Computed values

| compound | symmetry | case | method | result |
|---|---|---|---|---|
| Zr2Fe | I4/mcm | - | r²SCAN | absorption cross section per unit volume of a small sphere in water from 400 to 700 nm 15 μm²/μm³; absorption cross section per unit volume of a small sphere in water from 700 to 1350 nm 4.2 μm²/μm³ |
| Ga3CuY | #119 | - | r²SCAN | interband contribution to ε_2 at 3 eV 20; interband contribution to ε_2 at 5 eV 8.9 |
| ThLi2Te3 | #12 | - | r2SCAN+rVV10 | ΔE_f -1.29 eV atom⁻¹ |
| NaEuTiNbO6F | Imma | 151Eu Mössbauer spectrum | r²SCAN | europium isomer shift referenced to EuF3 -0.9 mm/s |
| PaCr4Zn3O12 | #204 | - | r2SCAN+U | Zn 3d contribution to N(E_F) in states per eV per Zn atom 0.043; Cr 3d contribution to N(E_F) in states per eV per Cr atom 0.94; Pa 6d contribution to N(E_F) in states per eV per Pa atom 0.058; Pa 5f contribution to N(E_F) in states per eV per Pa atom 0.15; O 2p contribution to N(E_F) in states per eV per O atom 0.22 |
| Sn4SrTe6 | #1 | - | r2SCAN+rVV10 | occupied Te 5p band center relative to the valence band maximum -2.54 eV |
| Cs2KTlCl4 | P2/m | - | r2SCAN+rVV10 | density of states effective mass for electrons 0.72 mₑ; effective density of states in the conduction band at 300 K 1.5e+19 cm^-3; energy of the next conduction band above the lowest one 0.79 eV; hole effective mass 2.2 mₑ; density of states effective mass of holes 2.4 mₑ; effective density of states in the valence band at 300 K 9.1e+19 cm^-3 |
| MgAg3Ga2 | Cmmm | - | r²SCAN | average Bader charge of Mg 1.59 e; average Bader charge of Ag -0.44 e; average Bader charge of Ga -0.13 e |